When a free-standing (101) slab of polar orthorhombic (Pca21) Hf₀.₅Zr₀.₅O₂ with 8 cation layers (P along c, Hf and Zr ordered on alternate planes, 1×2 in-plane supercell, transfer of 1 O²⁻ per 74 Å² from the negative side to the positive side) is calculated with r²SCAN+rVV10 (remark: not checked against measurements), the deviation of the cation interplanar spacing d_1,2 from its bulk value (planes indexed from the surface with positive polarization charge) is -19.7 %, the deviation of the cation interplanar spacing d_2,3 from its bulk value (planes indexed from the surface with positive polarization charge) is 8.8 %, the deviation of the cation interplanar spacing d_3,4 from its bulk value (planes indexed from the surface with positive polarization charge) is -1.5 %, the deviation of the cation interplanar spacing d_4,5 from its bulk value (planes indexed from the surface with positive polarization charge) is 0.2 %, the deviation of the cation interplanar spacing d_5,6 from its bulk value (planes indexed from the surface with positive polarization charge) is -0.6 % and the deviation of the cation interplanar spacing d_6,7 from its bulk value (planes indexed from the surface with positive polarization charge) is 3.7 %.